Computed values

According to ωB97M-V/SMD//B3LYP-D4, the intermediate in the aqueous oxidation of the Ge-H bond of GeH(GeH3)(OH)-H (a cluster model of germanium) by H2O2 (3 further explicit waters, etchant at 1 mol/L, multistep oxidation; at this point: adduct) has a Wiberg bond order between the central Ge and the leaving H of 0.92, an IAO net charge q(Ge) of the central atom of 0.67 e and an intrinsic atomic orbital (IAO) charge of the departing hydrogen of -0.12 e.